4H-SiC, Sc on the Si site paired with antisite Si on the C sublattice, 4H, charge 0, S=1/2, C_k and Si_k sites, nearly C_3v-symmetric
functional: HSE
summed spin population Σρ(C): 0.23 electrons
summed spin population Σρ(Sc): 0.17 electrons
summed spin population Σρ(Si): 0.60 electrons